Computed values

H interstitial defect in amorphous InGaZnO$_4$, cooling rate = 3 K/ps, averaged over sites
functional: HISS + transition-state theory with r²SCAN prefactors
remark: a learned potential made the glass; not checked against measurements; in r2SCAN it would probably ionise first at some sites
log10 of the jump rate in Hz at 100 °C, lowest-barrier H hop between metal neighbours, charge state -1: 3.2
log10 of the jump rate in Hz at 250 °C, lowest-barrier H hop between metal neighbours, charge state -1: 6.0
log10 of the jump rate in Hz at 400 °C, lowest-barrier H hop between metal neighbours, charge state -1: 7.6